surface reaction MoO2F2_ads → MoOF2_ads + O_ads on Mo(110) with 7.1 × 10¹⁴ cm⁻² of preadsorbed CH3, supercell area of 1.12 nm² by rev-vdW-DF2 → Mo-O distance in the transition state (breaking bond) 2.67 Å, magnitude of the transition state's imaginary frequency (rigid slab) 103 cm-1, net Bader charge on the adsorbate in the transition state -2.20 e, zero-point correction to the forward barrier -0.03 eV